First-principles data

compound & case & theory & remark & result \\
\hline
S at the Σ5 (001) twist grain boundary in fcc Ir & substituting on the most compressed Ir site, one solute atom per 0.74 nm² & r2SCAN & this method missed its lab check & energy change on moving the solute from a substitutional site in bulk Ir to the segregation site -0.19 eV \\
Cl at the Ir(111)/TiN(111) coincidence interface with N-terminated TiN & one solute atom per 1.02 nm², with TiN strained 0.8% and 0.8% to fit a 16:13 surface-cell match at 13.9° rotation & RPBE & not checked against measurements; an idealized interface, with no sites tried inside the TiN & solute segregation energy to the lowest-energy site from a substitutional site in bulk Ir (negative if bound) -3.78 eV \\